DFT results

Compound  Space group  Method  Volume [Å³ per atom]
ScTi₂Fe₂Al₃  P4mm, #99  DFT-PBE  15.0